La₂Sc₃In₄ in No. 14
functional: DFT-r2SCAN
5s-projected electron count per In site in the occupied bands: 1.2
barycentre of the filled part of the In 5s band referenced to the Fermi energy: -5.40 eV
5p-projected electron count per In site in the occupied bands: 2.5
barycentre of the filled part of the In 5p band referenced to the Fermi energy: -1.38 eV

Dy₂CoSi₂ in No. 12
functional: DFT-r2SCAN
bare plasma frequency ω_pl: 1.56 eV
rms Fermi velocity ⟨v_F²⟩^(1/2): 1.97 ×10⁵ m/s
ρ_0 × λ: 46.0 ×10⁻¹⁶ Ω m²
minimum plasma frequency: 1.01 eV
ħω_p (max): 2.14 eV
ρλ product along the best axis: 25.9 ×10⁻¹⁶ Ω m²